Task: estimate the DFT-r2SCAN result for zinc diffusion by exchange with a vacancy in zirconium carbide (space group Fm-3m, No. 225) (on C's site, paired with a vacancy of C).
Answer: Bader atomic charge of zinc in the transition-state configuration -0.61 e, local magnetic moment on Zn in the transition state 0.01 Bohr magnetons, defect relaxation volume in the saddle-point configuration 19.6 Å^3, d_min(Zn-C) at the TS 2.03 Å and d_min(Zn-Zr) at the TS 2.53 Å

Task: estimate the r²SCAN on r²SCAN+rVV10 geometries result for a surface Zn atom (bonded to 4 O; 1.3 Å below the adsorbate-free surface's top heavy atom; one of 4 alike) beside intact adsorbed HfCp(NMe2)3 on hydroxyl-terminated wurtzite ZnO(0001) with bridging OH at a surface density of 5.6 nm⁻² (coverage 0.92 per nm²) (remark: the slab has an unscreened polarization field; partly dissociated, with a bond stretched by over 18%; a bond of the surface opens).
Answer: Bader atomic charge q(Zn) in the electronic ground state 1.29 e